## hexagonal Na3Sb(10-10) surface, 9.2 Å thick
PBEsol results
surface energy: 0.66 J/m²

## N5 Nb2 Ta2 Ti1(100) surface in #12, 6.9 Å thick
MACE-MPA-0 (machine-learned potential) results
surface energy: 1.38 J/m²

## Cu1 In1 Se2(11-20) surface in #156, 8.1 Å thick
PET-MAD-S 1.6 (machine-learned potential) results
surface energy: 0.33 J/m²

## B1 YN(001) surface, 9.8 Å thick
PET-OMAD-S+D3(BJ) (machine-learned potential) results
surface energy: 1.65 J/m²

## Hf1 Mo1 N2(11-20) surface in #187, 5.9 Å thick
r2SCAN results
surface energy: 2.40 J/m²

## fcc Cu(111) surface, 4.1 Å thick
PBEsol results
surface energy: 1.59 J/m²
measured: Cu (Fm-3m): mean surface energy = 1.725 J/m² (crystal-vapour)

## Al2 Ga1 P3(11-20) surface in #156, 5.8 Å thick
PBE results
remark: doubtful: it includes the strain energy of another functional's geometry
surface energy: 0.90 J/m²

## Si6 Ta2 V1(001) surface in #21, 19.6 Å thick
PBE results
surface energy: 2.31 J/m²

## Tl3AsSe2S in Cm, (010) surface, 14.4 Å film
r2SCAN results
surface energy: 0.23 J/m²

## Al1 As1 In2 P2(010) surface in #8, 4.1 Å thick
r2SCAN results
surface energy: 0.61 J/m²

## MgZnO2 in C2/m, (010) surface, 4.5 Å film
PBEsol results
surface energy: 2.05 J/m²

## Na6 Sn2 Zn1(010) surface in #12, 5.5 Å thick
PBE results
surface energy: 0.28 J/m²